Calculated properties

Q: What does r2SCAN+rVV10 give for MgCo2B2 in I4/mmm?
A: The volume per atom is 10 Å3/atom.

Q: What does r²SCAN give for monoclinic CdKNaO2 in #12?
A: The volume per atom is 17 Å3/atom.

Task: estimate the HSE06 result for orthorhombic HfSi2Ta3 in #42.
Answer: volume per atom 17 Å3/atom

Q: What does r²SCAN give for tetragonal AcBrS in #129 (+1.2% [001] uniaxial strain)?
A: The computed Eg^dir is 3.851 eV.